Calculations on [Fe(C6H19N4)(OH)(H2O)2]3+ in water (distorted octahedral, sextet, ligand bound by 3 amine N, protonated at amine N; ligand, in any protonation state: triethylenetetramine) with ωB97M-V/SMD//B3LYP-D4 with no outer waters yield a Fe partial atomic charge (IAO) of 1.85 e, an intrinsic atomic orbital charge on the triethylenetetramine ligand of 1.45 e, an average IAO charge per water ligand of 0.12 e, a hydroxide ligand IAO charge of -0.55 e, a q_IAO(most positive H) of 0.445 e and an unpaired spin population on the Fe atom of 4.29.